We ran r²SCAN0 on TiCu2Ag2Te4 [I-42m, No. 121] (+1.5% (001) biaxial strain, out-of-plane dimension fixed) and found that its calculated smallest valence-to-conduction band gap at the same k-point is 2.615 eV, its strain energy is 3.383 meV/atom and its average in-plane stress (tensile positive) is 1.291 GPa.
We ran HISS on InFrSe2 [R-3m, No. 166] (remark: without LO-TO splitting) and found that its top zone-centre optical mode is 185 1/cm.
We ran GGA-PBEsol on Cs2Pd2PtSe4 [Fmmm] (+0.75% biaxial strain in the (010) plane) (remark: doubtful) and found that its ε(0) is 11.
When RuRh2 [Immm, No. 71] is calculated with r²SCAN, the polycrystalline shear wave velocity is 3.912 km s⁻¹ and the θD^el is 540.1 K.
When AuBa2N [R-3m, No. 166] is calculated with HSE, the avg. NN distance rNN is 2.938 Å, the cell parameter a is 4.063 Å, the lattice parameter c is 23.96 Å and the average distance from the Ba site to its 3 nearest neighbors is 2.770 Å.
We ran SevenNet-0 (machine-learned potential) on SnTi2PbO6 [Amm2, No. 38] and found that its formation energy is -2.4 eV/atom.
We ran GGA-PBEsol on ordered K2PtSTe0.5Se0.5 [Cm, No. 8] and found that its formation energy is -0.9 eV/atom.
We ran PET-OMat-S (machine-learned potential) on CdPbSeTe [P3m1] and found that its formation energy is -0.4 eV/atom.
When Ga2AlNP2 [Imm2] is calculated with PET-OMat-S (machine-learned potential), the bulk modulus K is 97 GPa.
When Al2LaB2 [P-3m1, No. 164] is calculated with rMS-RPBEl, the formation energy is -0.2 eV/atom.
When WRh2 [Cmcm] is calculated with r²SCAN, the lowest q = 0 optical phonon frequency ν_opt (minus sign if imaginary) is 91.50 1/cm.
When ZrHfN2O [I4mm, No. 107] is calculated with GGA-PBEsol, the calculated bandgap energy is 1.7 eV.